Computed values

At the SevenNet-0 (machine-learned potential) level, the neutral V$_\text{Ge}$ defect (site 2 of 3) in monoclinic SnGeTe$_{2}$ (C2) (36 atoms per supercell, pure elements as reference) shows a defect formation energy of 0.1 eV.
According to rev-vdW-DF2, a sheet of MgSnSi2O6 (R3) (1 layer) (remark: doubtful) has a hole mass (harmonic mean over directions) of 7.159 m_e.
At the PBEsol level, the (1 1 0) surface of tetragonal V$_{2}$FeNiSn$_{2}$ (I$\bar{4}$2d) (film thickness 6.1 Å) (remark: doubtful) shows a work function of 4.6 eV.
At the PET-OMat-S (machine-learned potential) level, Ta2WO6 (P42/mnm) (remark: doubtful: it relaxed to a cell whose proportions differ from the given one's by over 8%; without LO-TO splitting) shows a top optical phonon of 689 cm⁻¹.